{"compound": "PbLaBa", "space_group": "I4/mmm, #139", "system": "(001) surface plane", "method": "r2SCAN", "work function φ [eV]": 2.0}
{"compound": "PbZr3N", "space_group": "Cmcm, #63", "system": "(011) surface plane", "method": "r2SCAN", "work function φ [eV]": 3.5}
{"compound": "LaAgIn5", "space_group": "P4/mmm", "system": "(112) surface", "method": "r2SCAN+rVV10", "work function φ [eV]": 4.0}
{"compound": "Cu4NiHo", "space_group": "Cmmm, #65", "system": "(100) surface plane, spin polarization neglected", "method": "r2SCAN", "work function φ [eV]": 4.1}
{"compound": "InRhCa4", "space_group": "P-1, #2", "system": "(1-20) surface plane", "method": "r2SCAN", "work function φ [eV]": 2.9}
{"compound": "NbHf2Si2", "space_group": "P4/mbm, #127", "system": "(211) surface plane", "method": "r2SCAN", "work function φ [eV]": 4.0}
{"compound": "Al3Fe4Si", "space_group": "P4/mmm, #123", "system": "(110) surface plane", "method": "r2SCAN", "work function φ [eV]": 4.6}
{"compound": "Zr3AlN2", "space_group": "P63/mmc, #194", "system": "(10-10) surface plane", "method": "r2SCAN", "work function φ [eV]": 3.3}